C [Fd-3m], In on C's site, charge 0, spin 1/2, about C3v symmetry, nucleus: C with 4 C at 1.49 to 1.56 Å, 1.49 Å from the atom with the most spin, mean of 3 alike
functional: HSE06
¹³C isotropic hyperfine parameter a$_{iso}$: -17.5 MHz
¹³C anisotropic hyperfine parameter b (A∥ = a + 2b): 2.32 MHz
Voronoi spin population of the atom: 0.006 electrons
net s-electron spin within the atom's projector augmented-wave sphere: -0.002 electrons
net p-electron spin within the atom's projector augmented-wave sphere: -0.002 electrons

magnesium monoxide, substitutional boron on the magnesium site neighboring substitutional scandium on the magnesium site, global-minimum configuration found for each charge state
functional: HSE06
remark: not checked against measurements
lowest of the three principal elastic dipole components, charge +2, Fermi level pinned to the VBM (positive = lattice dilation): 6.4 eV
second-largest principal value of the elastic dipole tensor P$_{ij}$ at q = +2 with the Fermi level at the valence band edge (positive sign for expansion): 6.4 eV
largest principal value of the elastic dipole tensor in charge state +2 with the Fermi level at the VBM (positive for lattice expansion): 12.4 eV

a-InZnO (In:Zn = 2:1), Zn atom (bonded to 4 O; 3.01 Å from the defect) at interstitial H (charge -1; as H on metal; nearest metals Zn at 1.6 Å, Zn at 2.2 Å, Zn at 2.7 Å, In at 2.8 Å and Zn at 3.0 Å)
functional: r2SCAN
remark: not checked against measurements; a learned potential made the glass; usually not the lowest form at this charge; includes a lasting rearrangement of the glass; without the cell's charged background, about 0.2 eV higher per unit of positive charge; with the core hole its sign may differ
initial-state ΔBE(Zn 1s) vs. the Zn mean in the defect-free film: -0.03 eV
defect-induced initial-state shift in the Zn 1s binding energy of the same atom: 0.12 eV

baddeleyite-type hafnium(IV) oxide, substitutional sulfur on the oxygen site neighboring the fluorine interstitial, charge 0, spin 1/2, on the O site with 3 Hf at a mean 2.08 Å, about C1 symmetry, nucleus: O with 4 Hf at 2.16 to 2.31 Å, 2.94 Å from the atom with the most spin
functional: DD-PBE0 on HSE06 geometries
remark: this charge is never the stable one; the sign means little, as η is near 1
quadrupolar coupling constant χ of oxygen-17: 0.70 MHz

bare 4H-SiC(11-20), recoil ejection of C from the surface, kick along the outward normal to the C atom, which has 4 C-Si bonds to the surface and lies 1.56 Å below the highest atom, 1.07 nm² cell at 0 K, one trajectory after a recoil of 17.77 eV
functional: r2SCAN molecular dynamics
height of the C atom above its initial position at 37.7 fs: 3.56 Å
height of the C atom above its initial position at 45.92 fs: 4.02 Å
height of the C atom above its initial position at 58.26 fs: 4.54 Å
height of the C atom above its initial position at 72.76 fs: 5.03 Å

unpassivated Si(100) with a p(2×2) buckled-dimer reconstruction, reaction SiH3(NiPr2) → SiH3* + NiPr2* (dissociative adsorption), cell area 1.18 nm²
functional: r2SCAN+rVV10
remark: the path was followed in a higher electronic state
change in the supercell's outward dipole moment upon forming the adsorbed products from the surface before the step: 0.40 e Å

m-zirconium(IV) oxide, substitutional gallium on the zirconium site neighboring substitutional scandium on the zirconium site, charge -1, spin 1/2, about C1 symmetry, nucleus: Zr with 7 O at 2.05 to 2.28 Å, 2.28 Å from the atom with the most spin
functional: r2SCAN on HSE06 geometries
remark: this charge is never the stable one; the isotropic part is numerically unsure by about 3 MHz; the isotropic part lacks core polarization; in a test radical the isotropic part was over 25% off the all-electron value
isotropic component of the ⁹¹Zr hyperfine tensor: 9.88 MHz

wurtzite GaN [P63mc], Mn on Ga's site next to P on N's site, charge 0, C3v symmetry, local vibrational mode: the highest of 2, mainly a stretch of Mn-P, in a phonon gap
functional: r2SCAN
remark: its lab check passed, but had no case like this
harmonic frequency ω: 462 cm-1

CH3 adsorbed on Si-terminated tetragonal MoSi2(112) precovered with 6.5 CH3 per nm², supercell area of 1.24 nm²
functional: rev-vdW-DF2
remark: the surface itself rearranges; the layer rearranges into a higher form than its reference, and a lower one may exist; the layer has a lower arrangement that the search missed; may include a further rebuilding of the surface
sum of net atomic Bader charges over the adsorbate: -0.64 e
adsorption-induced work function change: 0.08 eV
ω$_{max}$ of the adsorbate (harmonic): 3018 cm-1

aqueous SiF$_{3}$-OSi(OH)$_{3}$ + F⁻ reaction (Si–O cleavage, SiO$_{2}$ cluster model), with 6 extra explicit water molecules and 1 M etchant, via an associative route
functional: LC-ωPBE-D3(BJ)/SMD//B3LYP-D4
remark: this method missed its lab check
relative Gibbs energy of intermediate 4 (adduct, 25 °C, separated reactants taken as zero): -27.0 kJ mol⁻¹
Gibbs free energy at 25 °C of the fifth transition structure (breaking Si–O bond) referenced to the infinitely separated reactants: -15.1 kJ mol⁻¹
ΔG of the product complex vs. separated reactants (25 °C): -32.9 kJ mol⁻¹

Ni3Al [Pm-3m], randomly placed Al atoms on Ni sites, 12.0 per 100 lattice sites, or 16% of the Ni sites, begun with parallel moments
functional: PBEsol
atomic RMSD from ideal lattice sites: 0.14 Å
largest principal lattice strain in any cell vs. the perfect crystal at the same volume (±2 points): 1.6 %

polar orthorhombic (Pca21) HfO2 with Sc on 6.25% of the cation sites and compensating vacancies on 1.56% of the O sites, clamped to the polar phase's (001) plane at -1% biaxial strain, in its own lowest orientation, one quasi-random Hf30Sc2O63 cell
functional: HSE06 on r2SCAN+rVV10 geometries
remark: not checked against measurements
calculated bandgap energy (counting any defect levels): 5.05 eV

MoP [P-6m2], Fe migration by the vacancy mechanism, on Mo's site, paired with a vacancy of Mo
functional: PBEsol on r2SCAN geometries
remark: not checked against measurements
impurity–vacancy binding energy (positive if attractive): 0.05 eV

surface step chd* → cyclo[CH$_{2}$CHCHCHCHCH]* + H* on the Mo(110) surface carrying 5.3 preadsorbed I per nm², 1.12 nm² cell, chd: 1,3-cyclohexadiene
functional: harmonic transition-state theory on RPBE//rev-vdW-DF2
remark: the layer rearranges into a higher form than its reference, and a lower one may exist; any barrier to entering the layer is left out; may be too fast, as any rise to the separated fragments isn't counted
log10 of the reactive sticking coefficient at 300 °C, neglecting site blocking by the layer: -23.2

α-cristobalite SiO2(101) with 4.9 single silanols per nm², reaction O-MoCl4* + H2O2 → O-MoCl3(OOH)* + HCl (co-reactant's ligand exchange; following O-H* + MoCl5 → O-MoCl4* + HCl; the grafted Mo is bonded to one O of the surface), 1.63 nm² cell
functional: HSE06-D3(BJ)//r2SCAN+rVV10
remark: r2SCAN+rVV10 missed its lab check on barriers; a lower path may exist; other bonds change too; the saddle may be that of another motion
ΔE‡_rev (adsorbed products): 0.28 eV
overall kinetic barrier for reaction and desorption (largest cumulative climb between any state and a later one): 1.11 eV

Si vacancy with added 2 H near the interface of nitrided SiO2 on 4H-SiC(11-20), depth 2.2 Å in 4H-SiC, interface 1
functional: HISS
remark: one site in one model; a nearby site is lower; a lower state of another sort isn't counted; not checked against measurements
binding energy (positive if bound) relative to 2 free H atoms (Fermi level at the CBM of 4H-SiC): 8.49 eV

O₂Si-back-bonded Si dangling bond near the SiO$_{2}$/Si(111) interface, 1.4 Å into the amorphous SiO2 from interface 1, total charge 0, reaction: Si• + HCl → Si-Cl + H
functional: LC-ωPBE
remark: one path at one site in one model; the released atom ends up bonded, not free; an end point may not be fully relaxed; more than one step, with one saddle converged; the path dips below its start; not checked against measurements
activation barrier in the forward direction: 0.35 eV

the reaction Rh(cyclo[CCHCHCHCH])(CO)2* → Rh(CO)2* + cyclo[CCHCHCHCH]* on Rh(211)
functional: harmonic transition-state theory on optB88-vdW//rev-vdW-DF2
remark: the same calculation in rev-vdW-DF2 missed its lab check on barriers; an adsorbate's ring lies on the surface, and has nearly left its metal; the saddle has no imaginary mode on a rigid slab; the barrier may be too low, as DFT didn't follow the whole path
200 °C forward rate constant, log10(k/s⁻¹): 4.5
300 °C forward rate constant, log10(k/s⁻¹): 5.9
400 °C forward rate constant, log10(k/s⁻¹): 7.0

complex of one nitrogen vacancy and 2 hydrogen atoms near the interface of Si$_{3}$N$_{4}$ on the polar surfaces of GaN, interface 1 between GaN (Ga face, (0001)) and amorphous Si$_{3}$N$_{4}$, 1.5 Å into the Si$_{3}$N$_{4}$
functional: r2SCAN
remark: one site in one model; the defect moves or rebonds away from this site; the passivant doesn't stay bonded at the defect; not checked against measurements
binding energy of 2 H atoms with respect to free atoms, positive for bound, Fermi level at the GaN valence-band edge: 6.86 eV

reaction Cu(acac)2* → Cu(acac)* + acac* on Al-terminated θ-CuAl2(001), acac: acetylacetonate
functional: harmonic transition-state theory on r2SCAN+rVV10//rev-vdW-DF2
remark: the same calculation in rev-vdW-DF2 missed its lab check on barriers; the surface itself rearranges; the saddle has no imaginary mode on a rigid slab; it probably has a faster way to split; an earlier saddle may be higher
200 °C forward rate constant, log10(k/s⁻¹): 7.1
300 °C forward rate constant, log10(k/s⁻¹): 8.1
400 °C forward rate constant, log10(k/s⁻¹): 8.8

ZrSiO$_{4}$ (amorphous), one H2 molecule
functional: transition-state theory on r2SCAN+rVV10
remark: not checked against measurements; a learned potential made the glass; uncertain by an order of magnitude or more; a real film may be far more permeable
log₁₀[P/(mol m⁻¹ s⁻¹ Pa⁻¹)] for the dilute gas at 25 °C, 5-cell median: -30.9
log₁₀[P/(mol m⁻¹ s⁻¹ Pa⁻¹)] for the dilute gas at 200 °C, 5-cell median: -24.3
log₁₀[P/(mol m⁻¹ s⁻¹ Pa⁻¹)] for the dilute gas at 400 °C, 5-cell median: -20.9
log₁₀[P/(mol m⁻¹ s⁻¹ Pa⁻¹)] for the dilute gas at 900 °C, 5-cell median: -17.7

titanium(III) nitride [Fm-3m], Ga solute, chemical potentials bounded by the elemental phases or spontaneous vacancy formation, competing compounds not considered
functional: r2SCAN
remark: not checked against measurements
equilibrium interstitial diffusion activation energy Q in the Ti-rich limit, measured from its lowest-energy site: 8.48 eV
equilibrium interstitial diffusion activation energy Q in the N-rich limit, measured from its lowest-energy site: 10.69 eV

4-atom Mo nanocluster on the clean surface of hexagonal La$_{2}$O$_{3}$, (0001) orientation, lowest-energy structure found, unreacted with the surface
functional: PBEsol
remark: the same calculation in r2SCAN+rVV10 missed its lab check; a much lower form may have been missed; the program warned about an electronic state; the flat form isn't level
E$_{b}$ = [n E$_{adatom}$/slab − E$_{cluster}$/slab − (n − 1) E$_{slab}$]/n: 3.20 eV
energy to remove one atom from the cluster as an isolated adatom: 4.14 eV
formation energy per atom relative to the bulk metal: 2.77 eV
binding energy per atom relative to free atoms (positive = bound): 4.35 eV
energy to split into supported clusters of 2 and 2 atoms: 2.93 eV

amorphous InGaZnO4 (cooled at 270 K/ps), Zn atom (neighbours O at 1.91, 1.99 and 2.03 Å; H at 1.70 Å; nearest metal Zn at 2.87 Å; 1.7 Å from the defect) at an O vacancy holding one H (charge -1; as H on metal; the missing O was bonded to 1 In, 1 Ga and 2 Zn; nearest metals Ga at 1.7 Å, Zn at 1.9 Å, In at 2.1 Å, Zn at 2.2 Å and Zn at 3.4 Å)
functional: LAK ΔSCF on r2SCAN geometries
remark: not checked against measurements; a learned potential made the glass; metals trap two of the electrons, and in HSE06 such forms are almost never as stable as charge +1; without the cell's charged background, about 0.2 eV higher per unit of positive charge
Zn 2p core-level binding energy shift relative to the Zn average in the defect-free film: 0.25 eV